HSE06 hybrid DFT predicts that a (100)-oriented tetragonal Rb4IrO4 surface [I4/m] (film thickness 4.1 Å) (remark: not the ground state) has a total magnetic moment per atom of 0.33 μB/atom.
MS-B86bl predicts that orthorhombic Fe6GaGe [Amm2] has a total magnetic moment per atom of 1.66 μB/atom.
HSE06 hybrid DFT predicts that the (110) surface of CrPt5 [P4/mmm] (7.7 Å film) (remark: doubtful: the cells may differ in a second way, such as a distortion that only some of them made, so their differences needn't come from the stated change) has a total magnetic moment per atom of 0.31 μB/atom.
r2SCAN meta-GGA predicts that a (010) thin film of PtNi2 (t ≈ 11 Å, outermost Ni atoms replaced with Co) has a total magnetic moment per atom of 0.90 μB/atom.
SOGGA gives tetragonal Ni3PtPd8Tl4 [I4/mmm] a total magnetic moment per atom of 0.13 μB/atom.
DFT-LDA predicts that Mn2Pd3 [I4/mmm] (remark: not the ground state) has a total magnetic moment per atom of 1.77 μB/atom.
DFT (PBEsol) predicts that a (11-20)-oriented rhombohedral CoCu6Al surface [R-3m] (film thickness 10.1 Å) has a total magnetic moment per atom of 0.18 μB/atom.
HSE06 hybrid DFT gives rhombohedral CsEuS2 [R-3m] a total magnetic moment per atom of 1.50 μB/atom.